DFT results

Compound  Space group  Method  Remark  Net moment [μB per atom]
tetragonal BCuS4Zn2  #121  GGA-PBE  -  0.00
monoclinic AsCu2Mg2P  #11  r²SCAN  -  0.00
tetragonal FeSe4V2  #109  r²SCAN  -  0.00
orthorhombic AgInS2  -  HSE06  -  0.00
TlLu(CO3)2  C2/c  PBE0  -  0.00
rhombohedral CsNi3Sn5  #166  r²SCAN  -  0.00
SrIr2As2  I4/mmm  r²SCAN  -  0.00
monoclinic BF2LaO2  #5  r²SCAN+rVV10  -  0.00
hexagonal CCs4O3Pt  #187  r²SCAN+rVV10  -  0.00
tetragonal As2CsGa3S2  #119  r²SCAN+rVV10  -  0.00
orthorhombic BiCs3HRb  #36  r²SCAN+rVV10  -  0.00
orthorhombic Br4KSc  #36  r²SCAN  -  0.00
La2MnP2F2  P-4m2  r²SCAN  -  0.00
monoclinic CaFe2O4  #15  r²SCAN+U  -  0.00
KAlTe2  C2/c  r²SCAN  -  0.00
ThI2Br2  Imma  r²SCAN+rVV10  -  0.00
monoclinic F6NaW  #12  r²SCAN+U  the magnetic order is undecided  0.12
CuAlCl4  P-42c  r²SCAN+D4  -  0.00
trigonal CoKO2  #152  r²SCAN+U  -  0.00
rhombohedral CaEuHN  #160  r²SCAN  -  1.75
tetragonal AlCu4GaMn2  #123  r²SCAN  -  0.96
orthorhombic B4CoCr2Ir2  #65  r²SCAN  -  0.00
orthorhombic RhRuV2  #47  r²SCAN  -  0.00
LuMn2Si2  I4/mmm  GGA-PBE  -  0.00